| crystal | symmetry | theory | remark | formation energy referenced to the Pmm2 phases of HgZn3SeTe3 and HgZn3SeS3 [meV atom⁻¹] |
|---|---|---|---|---|
| Zn3HgSeTe2S | Pm | LAK | doubtful: it includes the strain energy of another functional's geometry | 20.48 |